Calculated properties

## Y4AlTeSe2 (space group P2/m)
r2SCAN+rVV10 results
unscreened Drude plasma energy: 3.37 eV
minimum unscreened plasma energy over polarizations: 2.92 eV
lowest plasmon energy ħω_pl: 16.26 eV
total solar absorptance of an opaque surface: 54 %
VLT (10 nm film): 47 %
width of the hyperbolic frequency range: 0.00 eV

## Mg₄PdPt₅ (space group Pmmm, orthorhombic)
r2SCAN meta-GGA results
unscreened Drude plasma energy: 5.60 eV
minimum unscreened plasma energy over polarizations: 4.21 eV
plasmonic figure of merit −ε′/ε″ at 633 nm: 0.37
total solar absorptance of an opaque surface: 32 %
VLT (10 nm film): 25 %
width of the hyperbolic frequency range: 0.00 eV

## Nb₁₂Al₃Sb (space group Pmmm, orthorhombic)
r2SCAN meta-GGA results
unscreened Drude plasma energy: 3.01 eV
minimum unscreened plasma energy over polarizations: 2.89 eV
lowest plasmon energy ħω_pl: 19.14 eV
total solar absorptance of an opaque surface: 38 %
VLT (10 nm film): 18 %
width of the hyperbolic frequency range: 0.00 eV

## Fe₇Al₄Ge₆ (space group Im3̄m, cubic)
r2SCAN meta-GGA results
unscreened Drude plasma energy: 2.18 eV
lowest plasmon energy ħω_pl: 18.96 eV
total solar absorptance of an opaque surface: 46 %
VLT (10 nm film): 17 %
mean interband ε″ (800–2500 nm): 29

## Ni3Ir (space group Pmm2)
r2SCAN meta-GGA results
unscreened Drude plasma energy: 5.37 eV
minimum unscreened plasma energy over polarizations: 4.57 eV
lowest plasmon energy ħω_pl: 22.53 eV
plasmonic figure of merit −ε′/ε″ at 633 nm: 0.47
total solar absorptance of an opaque surface: 28 %
VLT (10 nm film): 14 %

## MgNb₂Ir₂ (space group P4/mbm, tetragonal)
r2SCAN meta-GGA results
unscreened Drude plasma energy: 3.58 eV
minimum unscreened plasma energy over polarizations: 3.38 eV
lowest plasmon energy ħω_pl: 13.60 eV
total solar absorptance of an opaque surface: 43 %
VLT (10 nm film): 18 %
width of the hyperbolic frequency range: 0.00 eV

## Y₃Rh₄Sn (space group R3̄m, rhombohedral)
r2SCAN meta-GGA results
unscreened Drude plasma energy: 3.57 eV
minimum unscreened plasma energy over polarizations: 3.50 eV
lowest plasmon energy ħω_pl: 12.23 eV
total solar absorptance of an opaque surface: 45 %
VLT (10 nm film): 39 %
width of the hyperbolic frequency range: 0.00 eV

## V₃W₂Mo₃ (space group Immm, orthorhombic)
r2SCAN meta-GGA results
unscreened Drude plasma energy: 6.83 eV
minimum unscreened plasma energy over polarizations: 6.02 eV
lowest plasmon energy ħω_pl: 11.39 eV
plasmonic figure of merit −ε′/ε″ at 633 nm: 0.05
total solar absorptance of an opaque surface: 34 %
VLT (10 nm film): 16 %

## Y₅RhZn₄ (space group P4/mmm, tetragonal)
r2SCAN meta-GGA results
unscreened Drude plasma energy: 4.09 eV
minimum unscreened plasma energy over polarizations: 3.21 eV
lowest plasmon energy ħω_pl: 12.68 eV
plasmonic figure of merit −ε′/ε″ at 633 nm: 0.05
total solar absorptance of an opaque surface: 46 %
VLT (10 nm film): 32 %

## LaAuAl₄ (space group Cmcm, orthorhombic)
r2SCAN meta-GGA results
unscreened Drude plasma energy: 4.05 eV
minimum unscreened plasma energy over polarizations: 3.79 eV
lowest plasmon energy ħω_pl: 13.93 eV
plasmonic figure of merit −ε′/ε″ at 633 nm: 0.15
total solar absorptance of an opaque surface: 36 %
VLT (10 nm film): 17 %

## Ba₂Pd₄ZnGa₃ (space group P4̄m2, tetragonal)
r2SCAN meta-GGA results
unscreened Drude plasma energy: 4.68 eV
minimum unscreened plasma energy over polarizations: 3.54 eV
lowest plasmon energy ħω_pl: 11.27 eV
plasmonic figure of merit −ε′/ε″ at 633 nm: 0.72
total solar absorptance of an opaque surface: 34 %
VLT (10 nm film): 37 %

## HfTi₂Ir₃ (space group P4/mmm, tetragonal)
r2SCAN meta-GGA results
unscreened Drude plasma energy: 4.08 eV
minimum unscreened plasma energy over polarizations: 2.92 eV
lowest plasmon energy ħω_pl: 13.84 eV
total solar absorptance of an opaque surface: 43 %
VLT (10 nm film): 15 %
width of the hyperbolic frequency range: 0.00 eV

## Ti₄BN₂ (space group Cmcm, orthorhombic)
r2SCAN meta-GGA results
unscreened Drude plasma energy: 2.88 eV
minimum unscreened plasma energy over polarizations: 2.56 eV
lowest plasmon energy ħω_pl: 13.09 eV
total solar absorptance of an opaque surface: 45 %
VLT (10 nm film): 30 %
width of the hyperbolic frequency range: 0.00 eV

## Ca₂RuAuN (space group P4/mmm, tetragonal)
r2SCAN meta-GGA results
unscreened Drude plasma energy: 4.94 eV
minimum unscreened plasma energy over polarizations: 2.85 eV
lowest plasmon energy ħω_pl: 2.93 eV
extent of the optically clear region above the plasmon energy: 0.00 eV
plasmonic figure of merit −ε′/ε″ at 633 nm: 0.61
total solar absorptance of an opaque surface: 34 %

## Sc₅Se₆ (space group C2/m, monoclinic)
r2SCAN meta-GGA results
unscreened Drude plasma energy: 3.90 eV
minimum unscreened plasma energy over polarizations: 3.52 eV
lowest plasmon energy ħω_pl: 1.70 eV
extent of the optically clear region above the plasmon energy: 0.00 eV
total solar absorptance of an opaque surface: 59 %
VLT (10 nm film): 82 %

## BaLa4In5 (space group P4/mmm)
r2SCAN meta-GGA results
unscreened Drude plasma energy: 3.15 eV
minimum unscreened plasma energy over polarizations: 2.53 eV
lowest plasmon energy ħω_pl: 9.95 eV
plasmonic figure of merit −ε′/ε″ at 633 nm: 0.20
total solar absorptance of an opaque surface: 40 %
VLT (10 nm film): 23 %